First-principles data

| crystal | symmetry | method | V_zz at the Pt nucleus [×10²¹ V/m²] | asymmetry parameter η of the Pt EFG tensor | V_zz at the Au nucleus [×10²¹ V/m²] | asymmetry parameter η of the Au EFG tensor |
|---|---|---|---|---|---|---|
| intermetallic TaNbPtAu | No. 99 | r²SCAN | -17.2 | 0.00 | -6.64 | 0.00 |